r²SCAN+rVV10 predicts that a (0001) slab of CsTh2AsP2 (P-3m1) (another cut) (remark: may be polar) has a surface energy σ of 0.9 J/m².